DFT results

With DFT (LDA), we obtain for molybdenum (Mo) [Fm-3m, #225] a density of states within about 0.2 eV of the Fermi level of 1.225 states/eV per atom and a mean Fermi velocity of 5.608 10⁵ m/s.